DFT results

Calculations on the reaction Hf(N(CH3)2)(NH2)* + H* → Hf(NH2)* + HN(CH3)2* on Hf/N-terminated HfN(100) with rev-vdW-DF2 (remark: the program warned about an electronic state; the saddle is only one stage's, and another may be higher; DFT didn't follow the whole path) yield a Hf-N distance in the transition state (breaking bond) of 3.78 Å, a N-H distance in the transition state (forming bond) of 1.03 Å, a magnitude of the transition state's imaginary frequency (rigid slab) of 77 cm-1, a net Bader charge on the adsorbate in the transition state of -0.06 e and a zero-point correction to the forward barrier of 0.14 eV.